DFT results

Q: What does HSE06@PBE give for a sheet of α-MgCl2 (1 monolayer)?
A: The conduction band minimum below the vacuum level is 1.8 eV.

Q: What does DFT-PBEsol give for the trigonal CdHgSTe(11-20) surface [P3m1] (4.4 Å thick film)?
A: The conduction band minimum below the vacuum level is 3.8 eV.